Calculated properties

Q: What does HSE06 give for Sn vacancy in freestanding monolayer 1T-SnSe<sub>2</sub> (remark: the carrier is lower when delocalised; the same atoms are lower as another defect; such values missed their lab check)?
A: The ε(0/-) − E<sub>v</sub> is 1.82 eV, the E<sub>c</sub> − ε(0/-) is -0.30 eV and the Fermi-level position of the 0/-1 charge-state transition, with the vacuum level as zero is -4.75 eV.

Task: estimate the rev-vdW-DF2 result for the reaction Ru(PhEt)(chd)* + O* → Ru(cyclo[CH2CHCHCHCHCH])(PhEt)* + OH* on Ru(10-15) (PhEt: ethylbenzene, chd: 1,3-cyclohexadiene) (remark: the barrier may be far too high, as the path may not begin at the reactant's lowest pose).
Answer: TS C···H distance (bond cleavage) 1.53 Å, length of the forming H-O bond in the transition state 1.33 Å, imaginary frequency of the transition state (magnitude, rigid slab) 1395 cm-1, net adsorbate charge at the transition state from Bader analysis -1.29 e and zero-point energy contribution to the forward activation barrier -0.17 eV